We ran rev-vdW-DF2 on the reaction Cu(dmap)2* → Cu(dmap)* + dmap* on Al-terminated θ-CuAl2(001) (dmap: 1-dimethylamino-2-propoxide) (remark: the saddle has no imaginary mode on a rigid slab) and found that its Cu-O distance in the transition state (breaking bond) is 2.76 Å, its net Bader charge on the adsorbate in the transition state is -2.56 e and its zero-point correction to the forward barrier is -0.01 eV.